Simulation summary

Calculations on Rb2Pb2AsBi (space group P3m1) with r2SCAN meta-GGA yield an E_onset (α = 10 μm⁻¹) of 1.105 eV, a R(589 nm) of 36.93 %, a n(589 nm) of 3.478, an optical constant k at λ = 589 nm of 1.416, a n(193 nm) of 0.699 and an optical constant k at λ = 193 nm of 1.222.

With DFT (PBEsol), we obtain for Mg2ZnAs2 (space group P3m1) an E_onset (α = 10 μm⁻¹) of 1.767 eV, a R(589 nm) of 44.14 %, a n(589 nm) of 4.714, an optical constant k at λ = 589 nm of 1.052, a n(193 nm) of 0.892 and an optical constant k at λ = 193 nm of 2.464.

With r²SCANh, we obtain for Cu2AlGaS4 (space group I-4) (1 + 1 superlattice) an E_onset (α = 10 μm⁻¹) of 3.351 eV, a R(589 nm) of 20.46 %, a n(589 nm) of 2.652, an optical constant k at λ = 589 nm of 0.000, a n(193 nm) of 2.700 and an optical constant k at λ = 193 nm of 1.005.

With r2SCAN meta-GGA, we obtain for HfTiGe2O8 (space group P2/c) (2 + 2 superlattice) an E_onset (α = 10 μm⁻¹) of 3.169 eV, a R(589 nm) of 16.40 %, a n(589 nm) of 2.361, an optical constant k at λ = 589 nm of 0.000, a n(193 nm) of 2.314 and an optical constant k at λ = 193 nm of 1.065.

Calculations on YSeS (space group Pmmn) (2 + 2 superlattice) with r2SCAN meta-GGA yield an E_onset (α = 10 μm⁻¹) of 3.120 eV, a R(589 nm) of 24.71 %, a n(589 nm) of 2.973, an optical constant k at λ = 589 nm of 0.092, a n(193 nm) of 2.059 and an optical constant k at λ = 193 nm of 1.879.

With SOGGA, we obtain for Cs2LaScCd2S6 (space group C2/m) (1 + 1 superlattice) an E_onset (α = 10 μm⁻¹) of 2.797 eV, a R(589 nm) of 21.76 %, a n(589 nm) of 2.749, an optical constant k at λ = 589 nm of 0.000, a n(193 nm) of 2.048 and an optical constant k at λ = 193 nm of 1.594.

With HSE06 hybrid DFT, we obtain for reidite (zirconium(IV) silicate) an E_onset (α = 10 μm⁻¹) of 6.180 eV, a R(589 nm) of 10.70 %, a n(589 nm) of 1.972, an optical constant k at λ = 589 nm of 0.000, a n(193 nm) of 2.436 and an optical constant k at λ = 193 nm of 0.357. Measurements on ZrSiO4 (phase not stated) find a refractive index of 2 (mean index, rounded).

Calculations on HfTiZr2S2Se6 (space group Pm) (1 + 1 superlattice) with r²SCAN+D3(BJ) yield an E_onset (α = 10 μm⁻¹) of 1.515 eV, a R(589 nm) of 40.68 %, a n(589 nm) of 3.595, an optical constant k at λ = 589 nm of 1.768, a n(193 nm) of 1.789 and an optical constant k at λ = 193 nm of 1.859.

With DFT (PBEsol), we obtain for CsCN (space group R3m) an E_onset (α = 10 μm⁻¹) of 5.599 eV, a R(589 nm) of 7.388 %, a n(589 nm) of 1.746, an optical constant k at λ = 589 nm of 0.000, a n(193 nm) of 2.240 and an optical constant k at λ = 193 nm of 0.317.

Calculations on AlGaSSe2 (space group Pmm2) (2 + 2 superlattice) with r2SCAN meta-GGA yield an E_onset (α = 10 μm⁻¹) of 4.026 eV, a R(589 nm) of 17.25 %, a n(589 nm) of 2.421, an optical constant k at λ = 589 nm of 0.000, a n(193 nm) of 2.478 and an optical constant k at λ = 193 nm of 1.911.

Calculations on Al2SbAs (space group Cmmm) (1 + 1 superlattice) with r2SCAN meta-GGA yield an E_onset (α = 10 μm⁻¹) of 2.751 eV, a R(589 nm) of 30.70 %, a n(589 nm) of 3.483, an optical constant k at λ = 589 nm of 0.069, a n(193 nm) of 1.153 and an optical constant k at λ = 193 nm of 2.590.

With HSE06 hybrid DFT, we obtain for In2SeS (space group Pmn2_1) (2 + 2 superlattice) an E_onset (α = 10 μm⁻¹) of 2.469 eV, a R(589 nm) of 30.45 %, a n(589 nm) of 3.461, an optical constant k at λ = 589 nm of 0.062, a n(193 nm) of 1.699 and an optical constant k at λ = 193 nm of 2.025.

Calculations on NaLiSc2S4 (space group P3m1) (3 + 3 superlattice) with DFT (PBEsol) yield an E_onset (α = 10 μm⁻¹) of 2.405 eV, a R(589 nm) of 29.52 %, a n(589 nm) of 3.380, an optical constant k at λ = 589 nm of 0.014, a n(193 nm) of 1.703 and an optical constant k at λ = 193 nm of 1.718.

Calculations on ZnCdC2N4 (space group P-3m1) (3 + 3 superlattice) with HSE03 yield an E_onset (α = 10 μm⁻¹) of 4.983 eV, a R(589 nm) of 12.89 %, a n(589 nm) of 2.121, an optical constant k at λ = 589 nm of 0.000, a n(193 nm) of 2.087 and an optical constant k at λ = 193 nm of 1.042.

Calculations on Al2SSe2 (space group I4_1md) with DFT (PBEsol) yield an E_onset (α = 10 μm⁻¹) of 3.800 eV, a R(589 nm) of 18.81 %, a n(589 nm) of 2.532, an optical constant k at λ = 589 nm of 0.000, a n(193 nm) of 2.086 and an optical constant k at λ = 193 nm of 2.304.

Calculations on Ag2SiSSe2 (space group Cmc21) with r2SCAN meta-GGA yield an E_onset (α = 10 μm⁻¹) of 2.337 eV, a R(589 nm) of 27.10 %, a n(589 nm) of 3.152, an optical constant k at λ = 589 nm of 0.237, a n(193 nm) of 2.046 and an optical constant k at λ = 193 nm of 1.567.

With HSE06 hybrid DFT, we obtain for Sc2AlGaN4 (space group Pm) (3 + 3 superlattice) an E_onset (α = 10 μm⁻¹) of 4.840 eV, a R(589 nm) of 17.81 %, a n(589 nm) of 2.461, an optical constant k at λ = 589 nm of 0.000, a n(193 nm) of 3.214 and an optical constant k at λ = 193 nm of 1.730.

With PBEsol0, we obtain for TiGeO4 (space group I4_1/a) an E_onset (α = 10 μm⁻¹) of 5.063 eV, a R(589 nm) of 14.67 %, a n(589 nm) of 2.242, an optical constant k at λ = 589 nm of 0.000, a n(193 nm) of 2.837 and an optical constant k at λ = 193 nm of 1.036.

Calculations on MoO2 (space group R3m) with HSE06 hybrid DFT yield an E_onset (α = 10 μm⁻¹) of 2.487 eV, a R(589 nm) of 31.13 %, a n(589 nm) of 3.524, an optical constant k at λ = 589 nm of 0.026, a n(193 nm) of 2.161 and an optical constant k at λ = 193 nm of 1.004.

Calculations on BaCaMg4Sb4 (space group Cmmm) (1 + 1 superlattice) with r2SCAN meta-GGA yield an E_onset (α = 10 μm⁻¹) of 1.889 eV, a R(589 nm) of 43.73 %, a n(589 nm) of 4.616, an optical constant k at λ = 589 nm of 1.129, a n(193 nm) of 0.817 and an optical constant k at λ = 193 nm of 2.161.

Calculations on Mg3ZnS4 (space group P-43m) with vdW-DF2 yield an E_onset (α = 10 μm⁻¹) of 3.624 eV, a R(589 nm) of 16.18 %, a n(589 nm) of 2.346, an optical constant k at λ = 589 nm of 0.000, a n(193 nm) of 2.076 and an optical constant k at λ = 193 nm of 1.855.

With TPSSh, we obtain for La4Se3S3 (space group Pm) (1 + 1 superlattice) an E_onset (α = 10 μm⁻¹) of 2.867 eV, a R(589 nm) of 26.12 %, a n(589 nm) of 3.087, an optical constant k at λ = 589 nm of 0.099, a n(193 nm) of 2.141 and an optical constant k at λ = 193 nm of 2.125.

With HSE06 hybrid DFT, we obtain for SrCaTi2O6 (space group P4/mmm) (1 + 1 superlattice) an E_onset (α = 10 μm⁻¹) of 4.187 eV, a R(589 nm) of 14.24 %, a n(589 nm) of 2.212, an optical constant k at λ = 589 nm of 0.000 and a n(193 nm) of 2.222.

Calculations on InAl2NP2 (space group P3m1) with r2SCAN meta-GGA yield an E_onset (α = 10 μm⁻¹) of 2.902 eV, a R(589 nm) of 25.16 %, a n(589 nm) of 2.997, an optical constant k at λ = 589 nm of 0.206, a n(193 nm) of 1.834 and an optical constant k at λ = 193 nm of 2.448.

With r2SCAN meta-GGA, we obtain for Cu2GeTeSe2 (space group Cmc2_1) an E_onset (α = 10 μm⁻¹) of 1.083 eV, a R(589 nm) of 35.90 %, a n(589 nm) of 3.236, an optical constant k at λ = 589 nm of 1.500, a n(193 nm) of 2.080 and an optical constant k at λ = 193 nm of 1.757.

Calculations on InBiV2O8 (space group I-4) (1 + 1 superlattice) with mBJ yield an E_onset (α = 10 μm⁻¹) of 2.854 eV, a R(589 nm) of 19.29 %, a n(589 nm) of 2.566, an optical constant k at λ = 589 nm of 0.000, a n(193 nm) of 2.500 and an optical constant k at λ = 193 nm of 1.289.

Calculations on RbKCu2C4 (space group Pmmm) (2 + 2 superlattice) with HSE06 hybrid DFT yield an E_onset (α = 10 μm⁻¹) of 3.621 eV, a R(589 nm) of 8.682 %, a n(589 nm) of 1.835, an optical constant k at λ = 589 nm of 0.000, a n(193 nm) of 1.370 and an optical constant k at λ = 193 nm of 0.523.

Calculations on MgZnC (space group P4/mmm) (4 + 4 superlattice) with r2SCAN meta-GGA yield an E_onset (α = 10 μm⁻¹) of 2.168 eV, a R(589 nm) of 31.71 %, a n(589 nm) of 3.522, an optical constant k at λ = 589 nm of 0.429, a n(193 nm) of 1.932 and an optical constant k at λ = 193 nm of 2.153.

With DFT (PBEsol), we obtain for AlGaTe3 (space group Pmm2) (2 + 2 superlattice) an E_onset (α = 10 μm⁻¹) of 2.337 eV, a R(589 nm) of 31.41 %, a n(589 nm) of 3.525, an optical constant k at λ = 589 nm of 0.286, a n(193 nm) of 1.236 and an optical constant k at λ = 193 nm of 2.220.

With HSE06 hybrid DFT, we obtain for LaGaTeSe (space group Pm) (2 + 2 superlattice) an E_onset (α = 10 μm⁻¹) of 2.229 eV, a R(589 nm) of 39.81 %, a n(589 nm) of 4.412, an optical constant k at λ = 589 nm of 0.179, a n(193 nm) of 1.385 and an optical constant k at λ = 193 nm of 2.421.

With HSE06 hybrid DFT, we obtain for CuHg2BSe2S2 (space group C2) (1 + 1 superlattice) an E_onset (α = 10 μm⁻¹) of 2.028 eV, a R(589 nm) of 30.71 %, a n(589 nm) of 3.404, an optical constant k at λ = 589 nm of 0.507, a n(193 nm) of 2.269 and an optical constant k at λ = 193 nm of 1.598.

Calculations on ScGaN2 (space group Pmc21) with HSE06 hybrid DFT yield an E_onset (α = 10 μm⁻¹) of 4.711 eV, a R(589 nm) of 18.46 %, a n(589 nm) of 2.506, an optical constant k at λ = 589 nm of 0.000, a n(193 nm) of 3.348 and an optical constant k at λ = 193 nm of 1.996.